Calculations on BaIr<sub>2</sub>O<sub>6</sub> (No. 162) with r2SCAN meta-GGA yield a density of 7.55 g/cm^3, an energy above the convex hull of competing phases of 21 meV/atom and an energy of cohesion of 5.11 eV per atom.

With r2SCAN meta-GGA, we obtain for LaYTiO5 (Pnma) a density of 5.92 g/cm^3, an energy above the convex hull of competing phases of 58 meV/atom and an energy of cohesion of 7.02 eV per atom.

With r2SCAN meta-GGA, we obtain for YFeIr (No. 63) a density of 10.79 g/cm^3, an energy above the convex hull of competing phases of 38 meV/atom, an energy of cohesion of 5.86 eV per atom and a DOS at the Fermi level of 0.55 per eV per atom.

With r2SCAN+U, we obtain for Ca<sub>2</sub>MnOsO<sub>6</sub> (No. 14) a density of 6.15 g/cm^3 and an energy above the convex hull of competing phases of -5 meV/atom.

With r2SCAN meta-GGA, we obtain for divanadium phosphide (No. 38) a density of 5.87 g/cm^3, an energy above the convex hull of competing phases of 16 meV/atom, an energy of cohesion of 5.10 eV per atom and a DOS at the Fermi level of 0.63 per eV per atom.

With r2SCAN meta-GGA, we obtain for TiTc<sub>3</sub>O<sub>12</sub> (No. 229) a density of 4.21 g/cm^3, an energy above the convex hull of competing phases of 143 meV/atom, an energy of cohesion of 5.20 eV per atom and a DOS at the Fermi level of 0.16 per eV per atom.

With r2SCAN+U+rVV10, we obtain for Y<sub>2</sub>BiNiO<sub>6</sub> (No. 1) a density of 6.65 g/cm^3 and an energy above the convex hull of competing phases of 59 meV/atom.

Calculations on NiCuAu<sub>2</sub> (No. 123) with r2SCAN meta-GGA yield a density of 15.10 g/cm^3, an energy above the convex hull of competing phases of 66 meV/atom, an energy of cohesion of 3.82 eV per atom and a DOS at the Fermi level of 0.44 per eV per atom.

With GGA-PBEsol, we obtain for LiCo3C (Pm-3m) a density of 6.54 g/cm^3, an energy above the convex hull of competing phases of 50 meV/atom and a DOS at the Fermi level of 1.05 per eV per atom.

With r2SCAN meta-GGA, we obtain for orthorhombic perovskite calcium manganese oxide a density of 4.64 g/cm^3, an energy above the convex hull of competing phases of 5 meV/atom and an energy of cohesion of 5.39 eV per atom.

Calculations on Ni<sub>3</sub>ZrO<sub>5</sub> (No. 51) with r2SCAN+U yield a density of 5.89 g/cm^3 and an energy above the convex hull of competing phases of 53 meV/atom.

Calculations on CuGaO (No. 129) with r2SCAN meta-GGA yield a density of 6.84 g/cm^3, an energy above the convex hull of competing phases of 297 meV/atom, an energy of cohesion of 4.10 eV per atom and a DOS at the Fermi level of 0.04 per eV per atom.